{"compound": "monoclinic (SF₃)(BF₄)", "space_group": "#11", "method": "the Bethe-Salpeter equation for an X-ray absorption spectrum (on r2SCAN's bands)", "σ_abs at the first S K-edge XAS peak (BSE) [Mb]": 1.44}